First-principles data

With RPBE//rev-vdW-DF2, we obtain for *(CH3)3CNH2 → *CH3C(CH2)(CH3)NH2 + *H on CH2CHCH2*-precovered Mo(110), 2.7 CH2CHCH2* nm⁻² (slab area 1.12 × 10⁻¹⁴ cm² per cell) an energy of the transition state less that on the clean surface, both relative to the gas of 0.78 eV.
With RPBE//rev-vdW-DF2, we obtain for the reaction chd* → cyclo[CH2CHCHCHCHCH]* + H* on Ru(0001) precovered with 0.6 cymene per nm² (1.59 nm² cell, chd: 1,3-cyclohexadiene, cymene: p-cymene) (remark: the clean surface's cell may differ in width) an energy of the transition state less that on the clean surface, both relative to the gas of 0.33 eV.